Q: What does r2SCAN+rVV10 give for the reaction O-H* + Ti(NEtMe)4 → O-Ti(NEtMe)3* + HNEtMe (first ligand exchange) on α-cristobalite SiO<sub>2</sub>(101) surface with 4.9 single silanol groups/nm² (simulation cell of area 1.63 nm²) (remark: the saddle covers only a later part of the step)?
A: The computed thin-slab band gap including surface states at the transition state is 3.34 eV.

Task: estimate the DFT (r2SCAN) result for an O atom (bonded to 3 Ga; 3.46 Å from the defect) at an O vacancy (charge 0; the missing O was bonded to 3 Ga; nearest metals Ga at 1.6 Å, Ga at 1.7 Å, Ga at 2.3 Å, Ga at 2.9 Å and Ga at 3.1 Å) in In-Ga-O in the amorphous phase (In:Ga at. ratio 1:2) (remark: not checked against measurements; a learned potential made the glass; with the core hole its sign may differ).
Answer: O 1s binding energy shift in the initial-state approximation, relative to the O mean in the pristine film -0.03 eV and initial-state contribution to the O 1s binding energy shift, referenced to the same atom with no defect present -0.07 eV

Task: estimate the r2SCAN+rVV10 result for a C atom (bonded to 2 H, N and C; one of 4 alike) of intact adsorbed Hf(NEtMe)4 on (-111)-oriented monoclinic HfO<sub>2</sub> with a hydroxylated surface holding 2.3 terminal OH, 2.3 bridged OH and 2.3 H<sub>2</sub>O per square nanometre (0.76 nm⁻² coverage) (remark: at best metastable, as a reacted form is lower; a bond of the surface opens).
Answer: C–H bond length 1.10 Å, C–N bond length 1.46 Å, C-C bond distance 1.52 Å and perpendicular height above the outermost heavy atom of the adsorbate-free substrate 1.2 Å

Q: What does harmonic transition-state theory on optB88-vdW//rev-vdW-DF2 give for the reaction Al(CH3)2Cl* → Al(CH3)Cl* + CH3* on Al-terminated γ-TiAl(110) precovered with 6.6 I per nm² (1.37 nm² cell) (remark: the same calculation in rev-vdW-DF2 missed its lab check on clean surfaces' barriers; the surface itself rearranges; the layer rearranges into a higher form than its reference, and a lower one may exist; an adsorbed state may be short-lived; the saddle has no imaginary mode on a rigid slab; may include a further rebuilding of the surface; may be too fast, as any rise to the separated fragments isn't counted)?
A: The lg(k<sub>fwd</sub>/s⁻¹) at 200 °C is -15.3, the lg(k<sub>fwd</sub>/s⁻¹) at 300 °C is -10.8 and the lg(k<sub>fwd</sub>/s⁻¹) at 400 °C is -7.6.

Task: estimate the DFT (r2SCAN) result for the Σ11 (113)[1-10] symmetric tilt grain boundary in fcc Ir (elongated perpendicular to the interface at 0 K, in-plane lattice constrained, 22-site bicrystal, least width 2.7 Å, interfaces separated by 13 Å, 450 eV cutoff) (remark: not checked against measurements).
Answer: last normal stress before it first gives way 36.6 GPa

Q: What does hybrid DFT (HSE06) give for Mn on Hf's site in HfSiO4 in I41/amd (charge -2, spin 5/2, about D2d symmetry, nucleus: Si with 4 O at 1.60 to 1.64 Å, 3.61 Å from the atom with the most spin, mean of 4 alike) (remark: the isotropic part lacks core polarization)?
A: The isotropic hyperfine constant a(²⁹Si) is -2.22 MHz and the silicon-29 dipolar hyperfine coupling constant (A∥ − A<sub>iso</sub>)/2 is -0.40 MHz.

Task: estimate the hybrid DFT (HSE06) result for Sc incorporated on the Ge sublattice in triclinic Ge4 S1 Se3 in P-1 (at the 2i position of the ordered alloy, a site surrounded by 1 S and 2 Se atoms at 2.53 Å on average) (remark: less sure for a partly filled d or f shell; this method missed its lab check).
Answer: (+/0) CTL above the VBM 1.24 eV and donor ionization energy (+/0) 0.22 eV

Q: What does binary-encounter-Bethe (BEB) theory on G0W0 levels//ωB97X-D3(BJ) give for gaseous TiPhCl3 (name: trichloro(phenyl)titanium) (remark: not checked against measurements)?
A: The total electron-impact ionization cross section at 10 eV is 0.0950 Å², the total electron-impact ionization cross section at 12 eV is 0.881 Å², the total electron-impact ionization cross section at 15 eV is 4.28 Å², the total electron-impact ionization cross section at 20 eV is 10.6 Å², the total electron-impact ionization cross section at 30 eV is 19.3 Å² and the total electron-impact ionization cross section at 50 eV is 26.1 Å².

Q: What does rev-vdW-DF2 give for the surface reaction Al(CH<sub>3</sub>)* ⟶ Al* + CH<sub>3</sub>* over aluminum-terminated Ni<sub>2</sub>Al<sub>3</sub> (10-11) (remark: the barrier may be too low, as DFT didn't follow the whole path)?
A: The r(Al···C) of the scissile bond in the transition structure is 2.46 Å, the transition-state imaginary-mode wavenumber with immobile slab atoms, sign dropped is 33 cm^-1, the net QTAIM charge on the adsorbate in the transition state is -0.61 e and the ZPE correction to the forward barrier is -0.04 eV.

Q: What does r2SCAN+rVV10 give for the etch step O3(g) → O (on 1 S) + O2 (near the surface, with no covalent bond to it) (O3 breaking its O-O bond) on WS<sub>2</sub> monolayer (cell area 1.39 nm²) (remark: not checked against measurements)?
A: The initial-state adsorption energy E<sub>ads</sub> (negative values indicate binding) is -0.27 eV.

Q: What does DFT (r2SCAN) give for an O atom (bonded to 2 In and 2 Zn; 3.09 Å from the defect) at an O vacancy holding two H (charge 0; as two H on metals; the missing O was bonded to 1 In and 2 Zn; nearest metals Zn at 2.0 Å, In at 2.1 Å, Zn at 2.3 Å, In at 3.4 Å and In at 3.4 Å) in amorphous In-Zn oxide (In:Zn = 2:1) (remark: such values missed their lab check; a learned potential made the glass; the sign means little, as η is near 1)?
A: The C_Q (e²qQ/h) of ¹⁷O is 1.34 MHz and the EFG asymmetry parameter η is 0.98.

Task: estimate the rev-vdW-DF2//r2SCAN+rVV10 result for the etch step *InF2 + F2(g) → *InF2-F + F (on 1 As and 1 In) (F2 splitting its F-F bond; once the site has reacted with 2 F2) on bare InAs(110) (1.57 nm² cell) (remark: not checked against measurements).
Answer: initial-state adsorption energy E<sub>ads</sub> (negative values indicate binding) -0.17 eV and reaction energy with the separated reactants as the zero of energy -5.14 eV